crystal & space group & system & functional & remark & result & measured \\
\hline
KNaGe2As2 & P3m1 & (11-20) surface, 5.7 Å film & r2SCAN meta-GGA & - & CBM depth below vacuum 2.47 eV & - \\
Au5Ag2Cu & C2/m & neutral Cu interstitial, 32-atom cell & AM05 & - & density of electronic states g(E) within roughly 0.4 eV on either side of the Fermi level 0.298 states/eV per atom & - \\
MgNiN & P4/mmm & (110) slab, slab thickness = 11.0 Å & HSE06 hybrid DFT & doubtful: it includes the strain energy of another functional's geometry & surface formation energy 0.80 J/m² & - \\
SrCu$_{2}$O$_{2}$ & I4$_{1}$/amd & - & optB86b-vdW & - & calculated width of the largest electronic gap close to E$_{F}$ 1.930 eV; calculated occupied-unoccupied gap 1.930 eV & band gap 3.3 eV (298 K) \\
PbO2 & Pnma & Ir substituting for Pb, 1 in 8 & r2SCAN meta-GGA & doubtful & unit-cell edge length a 8.188 Å & - \\
SrHfCu$_{4}$Al$_{2}$ & P$\bar{6}$m2 & - & HISS & - & density of electronic states g(E) within roughly 0.4 eV on either side of the Fermi level 0.349 states/eV per atom & - \\
BaY2S3 & P-3m1 & (10-10) surface, 13.8 Å film & optPBE-vdW & doubtful: it includes the strain energy of another functional's geometry & surface formation energy 1.25 J/m² & - \\
fcc Ti & - & substitutional tantalum, 1 out of 27 & r2SCAN meta-GGA & - & density of electronic states g(E) within roughly 0.4 eV on either side of the Fermi level 1.543 states/eV per atom & - \\